{"compound": "tetragonal CaAgTeF", "space_group": "P4/nmm", "method": "DFT-HSE06", "average volume per atom [Å^3/atom]": 21.0}